First-principles data

HSE06 hybrid DFT gives CaAl2Se4 (space group Ama2) a calculated least direct gap of 3.96 eV.